crystal, space group, functional, remark, ω_max(Γ) [cm⁻¹]
orthorhombic Al2 Co1 Cu1, "Imm2, No. 44", HSE06, without LO-TO splitting, 394